Calculated properties

Formula; System; Theory; Remark; Result
Mo(110) covered by half a monolayer of O in 3-fold hollow sites with (2×1) periodicity; band of the wag of NH2 bonded to Mo and N (one mode per cell) at the reacting site after the step N2H4 → NHNH2* + H* (N2H4 dissociates at a bond to H), cell area 1.1 nm²; DFT-PBEsol; "such values missed their lab check in r2SCAN+rVV10; the product may have lower forms"; harmonic vibrational frequency 1076 cm^-1
α-cristobalite SiO₂(101) surface with 4.9 single silanol groups per nm²; "band of the Si-O stretch of OH bonded to Si (mixed with the bend of OH bonded to Si; motion of the slab's own bonds; 6 modes per cell) at the reacting site before the step Mo(CO)6 → Mo(CO)5* + CO, cell area 1.6 nm²"; r2SCAN+rVV10; such values missed their lab check in r2SCAN+rVV10; "intensity-weighted mean harmonic frequency 916 cm^-1; harmonic band position after H → D exchange 884 cm^-1"